The complex formed by Si-site P and Zr-site La in tetragonal zirconium orthosilicate (space group I41/amd) (q = -2, point group C1) was studied in DFT (r2SCAN), where its average distance between the defect P atom and 3 neighboring O atoms equals 1.565 Å and its total spin moment m_spin equals 0 μB.